Calculated properties

orthorhombic Mg2Zn2In3 [Cmmm] was studied in DFT (r2SCAN), where its elastic constant (C11) equals 87.0 GPa, its elastic constant (C12) equals 39.9 GPa, its elastic constant (C13) equals 34.6 GPa, its elastic constant (C22) equals 86.4 GPa, its elastic constant (C23) equals 53.5 GPa and its elastic constant (C33) equals 46.5 GPa.
Within r2SCAN+U+rVV10, tetragonal MnMoO4 [I-4] is found to have a field gradient's asymmetry (O) of 0.01, a quadrupole coupling size (O) of 2.27 MHz and a highest NQR line (O) of 0.680 MHz.